| Formula | Symmetry | System | Functional | Remark | Result |
|---|---|---|---|---|---|
| ZrVRh6 | P4/mmm | neutral Rh-on-V antisite, 32-atom cell | r2SCAN+D3(BJ) | - | N(E) within ~0.4 eV of E_F 0.818 states/eV per atom |
| Mn2Te3 | P63/mcm, #193 | (10-11) slab, film 4.0 angstroms in thickness | r²SCAN | - | N(E) within ~0.2 eV of E_F 0.437 states/eV per atom; spin polarization P close to the Fermi level 37.16 %; maximum atom-resolved spin moment 3.917 μ_B |
| Hf3TiS8 | R-3m, #166 | - | r²SCAN | - | reciprocal of the direction-averaged inverse hole effective mass 0.385 m₀; G_Hill 34.09 GPa; Young's modulus (Voigt–Reuss–Hill average) 83.47 GPa; alloy formation enthalpy from the Fd-3m parent compounds TiS2 and HfS2 8.001 meV atom⁻¹; VRH Poisson's ratio 0.224; longitudinal wave velocity of the polycrystalline aggregate 4.277 km/s |
| HfZr2MoC4 | C2/m | - | HSE12 | - | N(E) within ~0.2 eV of E_F 0.261 states/eV per atom |
| VNi2Si3 | P-4m2 | neutral C interstitial, 24-atom cell, from the pure elements | HSE | doubtful: it includes the strain energy of another functional's geometry | defect formation energy 1.37 eV |
| W2Al | - | (11-20)-cut slab, approx. thickness: 13 Å, orientation: {110} (parent cubic basis), substitution: Cu for outermost Al | GGA-PBEsol | - | average nearest-neighbor distance 2.629 Å; out-of-plane distance between the outermost atoms 10.89 Å; nearest-neighbor distance between a substituted site and the rest of the film 2.664 Å |
| C11b Cr2Al | I4/mmm | Lu substituting for Cr, 1 in 18 | r2SCAN+rVV10 | - | N(E) within ~0.4 eV of E_F 0.724 states/eV per atom |
| In3Ga5Sb8 | P-4m2, #115 | In-site Zn (site 2 of 2), substituted fraction x = 1/6 | GGA-PBEsol | doubtful | substitution energy 0.11 eV |